Simulation summary

reaction CO2* → CO* + O* on Mo(110) precovered with 10.7 CO per nm², supercell area of 1.12 nm²; rev-vdW-DF2 (remark: this method missed its lab check on clean surfaces' barriers; any barrier to entering the layer is left out; the saddle is mainly another motion than the bond's breaking); energy of the transition state relative to the gas-phase reactant: 0.19 eV
the reaction Ru(EtCp)2* → Ru(EtCp)* + (EtCp)* on Ru(0001) precovered with 5.0 O per nm², 1.59 nm² cell; rev-vdW-DF2 (remark: this method missed its lab check on clean surfaces' barriers; a lower path, on which other bonds change too, may exist; the path may rise further; any barrier to entering the layer is left out; only an estimate, as no saddle converged); energy of the transition state relative to the gas-phase reactant: 0.30 eV